TiPdAg<sub>2</sub> (No. 59) by MACE-MPA-0 (machine-learned potential) (remark: without LO-TO splitting) -> ω<sub>max</sub>(Γ) 196 cm⁻¹
Cu<sub>3</sub>Sn (No. 194), ε<sub>biax</sub> = +3% in the (11-20) plane, all other strains zero by PBEsol (remark: without LO-TO splitting) -> ω<sub>max</sub>(Γ) 192 cm⁻¹
CsKIn<sub>2</sub>Pb<sub>2</sub> (No. 99), +1.12% [100]/[001] shear strain by PBEsol (remark: without LO-TO splitting) -> ω<sub>max</sub>(Γ) 126 cm⁻¹
MnAu<sub>2</sub> (No. 71) by HSE06 (remark: without LO-TO splitting) -> ω<sub>max</sub>(Γ) 176 cm⁻¹